DFT results

Ti4NbC4N (Imm2) was studied in r²SCAN, where its magnetic moment per atom equals 0.00 μ_B/atom.